Hf-Au-Ga compound HfAu4Ga, (100) film, ~7 Å thick ({110} of the parent tetragonal lattice); BEEF-vdW; work function φ 4.89 eV
Pd5Se (palladium selenide) (space group C2/m), (100) surface, slab thickness = 11.5 Å; HSE; work function φ 4.81 eV
La-Zn-In compound LaZn2In, (001) film, ~8 Å thick, indexed on the ordered crystal's axes, outermost In replaced by Cd; GGA-PBEsol; work function φ 3.61 eV
Y-Au-Ga compound YAu3Ga2 (space group C2/m), (100) surface, slab thickness = 7.6 Å; HSE; work function φ 4.46 eV
Ba-La-Pt compound BaLa2Pt (space group R-3m), (11-20) surface, slab thickness = 8.4 Å; HISS; work function φ 2.66 eV
In3Ga2Te5 (space group I4/mmm), (110) surface, 6.1 Å film; GGA-PBEsol; work function φ 4.42 eV
Mg4Pd5Au (space group P4/mmm), (101) surface, 12.6 Å film; GGA-PBEsol; work function φ 3.90 eV
La2Pd2Te (lanthanum palladium telluride) (space group P4/mbm), (100) surface, slab thickness = 7.8 Å; mBEEF; work function φ 2.67 eV
Ti-Zn compound Ti8Zn (space group I4/mmm), (001) surface, slab thickness = 3.9 Å; BEEF-vdW; work function φ 3.82 eV
Ba2MgAu (space group P4/mmm), (110) surface, 5.7 Å film; GGA-PBEsol; work function φ 2.28 eV
V5RuFe4 (space group P4/mmm), (101) surface, 8.5 Å film; r²SCAN (remark: doubtful); work function φ 4.12 eV
Ti2Ni, (101) film, about 14 Å thick ({310} on the underlying cubic axes); HSE; work function φ 3.13 eV